Simulation summary

r²SCAN predicts that rhombohedral MnCo2Ni2Al5 (space group R-3m, rhombohedral) has a net moment of 0.00 μB/atom.

r²SCAN predicts that ScRe4Ge2 (space group P42/mnm) has a volume of 16.0 Å³/atom.

r²SCAN predicts that monoclinic CsTlGa2S4 (space group C2/c, monoclinic) has an energy of formation of -1.02 eV/atom.

r2SCAN+rVV10 gives CsPa3O2N4 (space group P21/c) a density of 9.57 g/cm³, an energy above competing phases of 19 meV/atom and a cohesive energy of 7.00 eV/atom.

r2SCAN+U gives monoclinic YCuO2 (space group P21/m, monoclinic) an energy of formation of -2.64 eV/atom.

r²SCAN predicts that SnGeO3 (space group R-3c) has a net moment of 0.00 μB/atom.

r2SCAN+rVV10 gives InHf2ZrS6 (space group Cm) a volume of 23.4 Å³/atom.

r²SCAN gives the (111) surface of NiAl3 (space group C2/m) (no spin) a work function of 4.21 eV.

r²SCAN predicts that trigonal SrBe4O5 (space group P321, trigonal) has an energy of formation of -2.95 eV/atom.

r²SCAN predicts that a tetragonal LiBaTeF(1 0 2) slab (space group P4/nmm, tetragonal) has an ionization energy of 4.16 eV.

GGA-PBEsol predicts that Y16Zr21N40 (space group R-3m) has a shear modulus of 127 GPa and a Young's modulus of 317 GPa.

HSE gives Ru2TiGe (space group Fm-3m) a calculated least direct gap of 0.93 eV, a calculated band gap with spin-orbit coupling of 0.66 eV, a density of 9.86 g/cm³ and an energy above competing phases of -255 meV/atom.

r²SCAN predicts that YScN2 (space group R-3m) has an energy of formation of -2.01 eV/atom.

r²SCAN gives Mn9Ge (space group P4/m) (remark: the magnetic order is undecided) a largest atomic moment of 3.68 μB, a magnetisation of 0.29 T and a size of the spin polarisation at Fermi level of 1 %.

r²SCAN predicts that orthorhombic Mn3Pd5CuPb (space group Pmm2, orthorhombic) has a largest atomic moment of 4.15 μB, a magnetisation of 0.00 T, a size of the spin polarisation at Fermi level of 0.00 % and a lead of parallel spins over the best other order of -91 meV per magnetic atom.

r²SCAN gives tetragonal La3Cu2Sb4 (space group I-42d, tetragonal) a shear modulus of 34 GPa and a Young's modulus of 88 GPa.

derived from HSE06, and from the study of self-trapping (r2SCAN+rVV10, with the carrier's self-interaction removed), with any spin-orbit correction gives monoclinic CsTeO2F (space group P21/c, monoclinic) a calculated band gap, with any spin-orbit shift, less the depth of the self-trapped hole's level of 2.67 eV.

r²SCAN predicts that rhombohedral GaCr(BO3)2 (space group R-3, rhombohedral) has an energy of formation of -2.43 eV/atom.

r2SCAN+rVV10 gives monoclinic Cu2S3 (space group C2, monoclinic) an energy of formation of -0.08 eV/atom.

HSE gives monoclinic Tl2ScInO4 (space group P2/m, monoclinic) a calculated least direct gap of 2.11 eV, a calculated band gap with spin-orbit coupling of 1.11 eV, a density of 8.72 g/cm³ and an energy above competing phases of 132 meV/atom.

r²SCAN predicts that a (0 1 0) slab of orthorhombic MgNi2O3(O2) (space group Cmcm, orthorhombic) has a work function of 4.76 eV.

r2SCAN+rVV10 predicts that trigonal RbLa2PS2 (space group P-3m1, trigonal) has a density of 4.30 g/cm³, an energy above competing phases of 3 meV/atom and a cohesive energy of 5.23 eV/atom.

r²SCAN predicts that monoclinic Y3Ni2 (space group C2/m, monoclinic) has a bulk modulus of 61 GPa.

r2SCAN+U+rVV10 predicts that CaNi4O8 (space group P63/mmc) has a volume of 11.8 Å³/atom.